| formula | symmetry | system | method | work function [eV] |
|---|---|---|---|---|
| SrPdSi | P213 | (210) surface | r2SCAN | 3.38 |
| Ni<sub>2</sub>CuSi | I4/mmm | (114) surface plane, spin polarisation off | PBEsol | 4.88 |
| RhPd<sub>5</sub> | P-3m1 | (01-11) surface plane | r2SCAN | 5.02 |
| ReN2H | P63mc | (10-10) surface | r²SCAN+rVV10 | 4.19 |
| ScTi<sub>4</sub>N<sub>6</sub> | Cmcm | (132) surface plane | r2SCAN | 2.65 |
| Nb<sub>4</sub>MoGe<sub>5</sub>Sb<sub>5</sub> | P4/n | (001) surface plane | r2SCAN | 4.97 |
| CaNb<sub>2</sub>Ir<sub>2</sub> | I4/mmm | (105) surface plane | r2SCAN | 3.45 |
| AuCu3-type YPt<sub>3</sub> | - | (221) surface plane | r2SCAN | 4.13 |
| Y<sub>2</sub>C<sub>2</sub>Te | Cmcm | (112) surface plane | r²SCAN+rVV10 | 2.57 |
| VMo2B4 | Immm | (101) surface | r2SCAN | 4.68 |
| Pt2Cu | P-3m1 | (0001) surface | r2SCAN | 5.66 |
| Ni<sub>7</sub>Pt<sub>4</sub>Zn<sub>2</sub>In<sub>3</sub>N<sub>2</sub> | P4/mmm | (114) surface plane, spin polarisation off | r2SCAN | 4.88 |
| CoZn3 | I4/mmm | (112) surface | r²SCAN+rVV10 | 4.66 |
| RbSrRu<sub>4</sub>As<sub>4</sub> | P4/mmm | (001) surface plane | r2SCAN | 1.01 |
| Ti<sub>3</sub>Ru<sub>6</sub>AlSi<sub>2</sub> | C2/m | (110) surface plane | r2SCAN | 4.19 |
| BaIrAs<sub>2</sub> | C2/m | (001) surface plane | r2SCAN | 3.33 |